Computed values

| formula | space group | system | theory | result |
|---|---|---|---|---|
| NbW3S8 | Pmm2 | at 8 GPa | rSCAN | density of states N(E) averaged over approximately E<sub>F</sub> ± 0.4 eV 0.210 states/eV per atom |
| FeNiPt<sub>2</sub> | Cmmm, orthorhombic | - | LDA | density of states N(E) averaged over approximately E<sub>F</sub> ± 0.4 eV 1.240 states/eV per atom; maximum atom-resolved spin moment 2.826 μB |